Calculated properties

Task: estimate the r2SCAN+rVV10 result for melt-quenched amorphous Nb0.51W0.22Ti0.2Si0.07O2.48 (remark: a learned potential made the glass).
Answer: harmonic heat capacity (100 K) 0.189 J/(g K), harmonic heat capacity (150 K) 0.282 J/(g K), harmonic heat capacity (200 K) 0.354 J/(g K), harmonic heat capacity (250 K) 0.408 J/(g K), harmonic heat capacity (300 K) 0.450 J/(g K) and harmonic heat capacity (400 K) 0.506 J/(g K)

Task: estimate the r2SCAN+rVV10 result for melt-quenched amorphous silicon lanthanum oxynitride (La/(Si+La) = 0.25, N/(N+O) = 0.67) (remark: a learned potential made the glass).
Answer: harmonic heat capacity (500 K) 0.633 J/(g K) and harmonic heat capacity (600 K) 0.671 J/(g K)

Task: estimate the r2SCAN+rVV10 result for amorphous Hf54Bi28Si18 oxide (remark: a learned potential made the glass).
Answer: harmonic heat capacity (500 K) 0.332 J/(g K) and harmonic heat capacity (600 K) 0.344 J/(g K)

Task: estimate the r2SCAN+rVV10 result for melt-quenched amorphous Ge0.1Sb0.21Te0.59Se0.1 (remark: a learned potential made the glass).
Answer: harmonic heat capacity (500 K) 0.213 J/(g K) and harmonic heat capacity (600 K) 0.214 J/(g K)

Q: What does r²SCAN give for a-Ta–W–Si–C (40 at.% Ta, 40 at.% W, 10 at.% Si and 10 at.% C) (remark: a learned potential made the glass)?
A: The harmonic heat capacity (100 K) is 0.102 J/(g K), the harmonic heat capacity (150 K) is 0.125 J/(g K), the harmonic heat capacity (200 K) is 0.138 J/(g K), the harmonic heat capacity (250 K) is 0.145 J/(g K), the harmonic heat capacity (300 K) is 0.151 J/(g K) and the harmonic heat capacity (400 K) is 0.157 J/(g K).

Q: What does r2SCAN+rVV10 give for amorphous Ti80Pb20 oxide (remark: a learned potential made the glass)?
A: The harmonic heat capacity (100 K) is 0.197 J/(g K), the harmonic heat capacity (150 K) is 0.299 J/(g K), the harmonic heat capacity (200 K) is 0.379 J/(g K), the harmonic heat capacity (250 K) is 0.439 J/(g K), the harmonic heat capacity (300 K) is 0.483 J/(g K) and the harmonic heat capacity (400 K) is 0.540 J/(g K).

Task: estimate the r2SCAN+rVV10 result for amorphous Al75Zr20Ti5 oxide (remark: a learned potential made the glass).
Answer: harmonic heat capacity (500 K) 0.829 J/(g K) and harmonic heat capacity (600 K) 0.869 J/(g K)

Q: What does r²SCAN give for a-Fe0.57W0.13Co0.1P0.2 (remark: a learned potential made the glass)?
A: The harmonic heat capacity (500 K) is 0.355 J/(g K) and the harmonic heat capacity (600 K) is 0.359 J/(g K).

Task: estimate the r2SCAN+rVV10 result for melt-quenched amorphous Si0.51B0.27Na0.22O1.53 (remark: a learned potential made the glass).
Answer: harmonic heat capacity (100 K) 0.332 J/(g K), harmonic heat capacity (150 K) 0.487 J/(g K), harmonic heat capacity (200 K) 0.616 J/(g K), harmonic heat capacity (250 K) 0.723 J/(g K), harmonic heat capacity (300 K) 0.814 J/(g K) and harmonic heat capacity (400 K) 0.955 J/(g K)

Q: What does r²SCAN give for a-Fe0.77P0.23 (remark: a learned potential made the glass)?
A: The harmonic heat capacity (100 K) is 0.252 J/(g K), the harmonic heat capacity (150 K) is 0.347 J/(g K), the harmonic heat capacity (200 K) is 0.400 J/(g K), the harmonic heat capacity (250 K) is 0.430 J/(g K), the harmonic heat capacity (300 K) is 0.448 J/(g K) and the harmonic heat capacity (400 K) is 0.468 J/(g K).

Task: estimate the r2SCAN+rVV10 result for melt-quenched amorphous silicon boron oxynitride (B/(Si+B) = 0.2, N/(N+O) = 0.53) (remark: a learned potential made the glass; the cells have voids).
Answer: harmonic heat capacity (100 K) 0.204 J/(g K), harmonic heat capacity (150 K) 0.359 J/(g K), harmonic heat capacity (200 K) 0.499 J/(g K), harmonic heat capacity (250 K) 0.623 J/(g K), harmonic heat capacity (300 K) 0.729 J/(g K) and harmonic heat capacity (400 K) 0.892 J/(g K)

Task: estimate the r2SCAN+rVV10 result for melt-quenched amorphous silicon boron oxynitride (B/(Si+B) = 0.2, N/(N+O) = 0.26) (remark: a learned potential made the glass; the cells have voids).
Answer: harmonic heat capacity (500 K) 1.00 J/(g K) and harmonic heat capacity (600 K) 1.08 J/(g K)

Q: What does r2SCAN+rVV10 give for melt-quenched amorphous Ge0.5Sb0.11Se0.39 (remark: a learned potential made the glass)?
A: The harmonic heat capacity (500 K) is 0.304 J/(g K) and the harmonic heat capacity (600 K) is 0.306 J/(g K).

Q: What does r²SCAN give for a-Fe0.79B0.15C0.06 (remark: a learned potential made the glass)?
A: The harmonic heat capacity (100 K) is 0.227 J/(g K), the harmonic heat capacity (150 K) is 0.331 J/(g K), the harmonic heat capacity (200 K) is 0.394 J/(g K), the harmonic heat capacity (250 K) is 0.434 J/(g K), the harmonic heat capacity (300 K) is 0.460 J/(g K) and the harmonic heat capacity (400 K) is 0.490 J/(g K).

Q: What does r2SCAN+rVV10 give for melt-quenched amorphous Ta0.42Hf0.39Al0.19O2.12 (remark: a learned potential made the glass)?
A: The harmonic heat capacity (100 K) is 0.127 J/(g K), the harmonic heat capacity (150 K) is 0.189 J/(g K), the harmonic heat capacity (200 K) is 0.239 J/(g K), the harmonic heat capacity (250 K) is 0.277 J/(g K), the harmonic heat capacity (300 K) is 0.306 J/(g K) and the harmonic heat capacity (400 K) is 0.345 J/(g K).

Q: What does r2SCAN+rVV10 give for melt-quenched amorphous Si0.18Te0.82 (remark: a learned potential made the glass)?
A: The harmonic heat capacity (100 K) is 0.170 J/(g K), the harmonic heat capacity (150 K) is 0.193 J/(g K), the harmonic heat capacity (200 K) is 0.205 J/(g K), the harmonic heat capacity (250 K) is 0.212 J/(g K), the harmonic heat capacity (300 K) is 0.216 J/(g K) and the harmonic heat capacity (400 K) is 0.221 J/(g K).